At the r²SCAN level, the (110) face of K2NiF4-type dicalcium germanate shows an E_surf of 1.08 J m-2.

According to r²SCAN+rVV10, the (10-14) surface of YScSb2 in R-3m has an E_surf of 0.74 J m-2.